Simulation summary

compound	symmetry	functional	phonon-limited resistivity at 300 K [μΩ cm]
RhIrGa2	Fm-3m	DFT (PBEsol)	14.0
orthorhombic B$_{2}$MoTiV	Pmc2$_{1}$	r2SCAN meta-GGA	10.6
trigonal Th$_{2}$CH$_{3}$	P$\bar{3}$m1	r2SCAN meta-GGA	61.4
MgPb2H	P4/nmm	DFT (PBEsol)	27.8
orthorhombic GaYb	Cmcm	r2SCAN meta-GGA	40.1
hexagonal Cl$_{2}$Cu$_{2}$KSr$_{2}$	P$\bar{6}$m2	DFT (PBEsol)	24.1
cubic LaPo (lanthanum polonide)	Fm$\bar{3}$m	r2SCAN meta-GGA	42.2
tetragonal As$_{2}$CaRu$_{2}$	I4/mmm	r2SCAN meta-GGA	22.3
cubic MgSnZn	F$\bar{4}$3m	r2SCAN meta-GGA	14.8
cubic BSbSc$_{3}$	Pm$\bar{3}$m	r2SCAN meta-GGA	37.1
cubic Os$_{2}$ScTa	Fm$\bar{3}$m	DFT (PBEsol)	4.8
NaLiAu4	F-43m	DFT (PBEsol)	11.2
tetragonal GaNbZn$_{2}$	P4$_{2}$/mmc	r2SCAN meta-GGA	7.0
CaSnAs	P4/nmm	DFT (PBEsol)	27.0
cubic AlBeIrLi	F$\bar{4}$3m	r2SCAN meta-GGA	9.5
tetragonal B$_{2}$Co$_{2}$Y	I4/mmm	DFT (PBEsol)	11.4